bixbyite-type ytterbium(III) sulfide / r2SCAN+rVV10 / DOS at E$_F$: 0.36 per eV per atom
Th$_2$Al$_2$Se [R$\bar{3}$m] / r2SCAN+rVV10 / DOS at E$_F$: 0.40 per eV per atom